Computed values

Formula  Symmetry  Case  Method  Remark  Result
Zr2CoNi6  C2/m  -  DFT-r2SCAN  -  density 8.63 g cm⁻³; formation energy with respect to competing phases 33 meV atom⁻¹; atomisation energy per atom 5.23 eV/atom; D(EF) 0.81 per eV per atom
Zr₂Nd₂O₇  Fd-3m  -  a search for hops corrected in HSE06 (with a learned potential, which alone relaxed some or all structures)  here with no correction for the supercell's size  activation energy for oxygen migration in all three dimensions by the vacancy mechanism, calculated with HSE06 0.70 eV
BiSc₂Te  Pbcm  -  HSE06 with spin-orbit coupling  -  spin–orbit lowering of the HSE06 gap Eg 0.00 eV
ScTaC  P-3m1  (0001) surface  DFT-r2SCAN  -  WF 3.91 eV